crystal, case, theory, remark, result
Si(111) with 100% of its topmost atoms present as Si–H (one H each), "cell's unreacted Si-H bonds (5, held in place) around the step Si-H* + MoO2Cl2 → Si-MoO2Cl* + HCl, 1.2 nm² supercell", PBEsol Born charges, "not checked against measurements; rough, from few k-points", "summed infrared intensity of their stretches (before the step, field normal to the surface) 57 km/mol"
amorphous SiO2 surface carrying 4.1 × 10¹⁴ OH/cm², "cell's unreacted O-H bonds (2, held in place) around the step O-H* + (O)2HfCl2* → (O)3HfCl* + HCl (earlier: HfCl4 binds at O-H and loses Cl as HCl, then the grafted group loses Cl as HCl to another O-H), 1.5 nm² supercell", PBEsol Born charges, "not checked against measurements; one small patch, and a learned potential made the glass; rough, from few k-points", "summed infrared intensity of their stretches (before the step, field normal to the surface) 14 km/mol"
Ge(100)-(2×1) surface made up of H–Ge–Ge–OH dimers with all OH groups on one side of the row, "cell's unreacted Ge-H bonds (3, held in place) around the step O-H* + MoO2Cl2 → O-MoO2Cl* + HCl, 1.3 nm² supercell", PBEsol Born charges, "not checked against measurements; the product may have lower forms; rough, from few k-points", "summed infrared intensity of their stretches (after the step, field normal to the surface) 39 km/mol"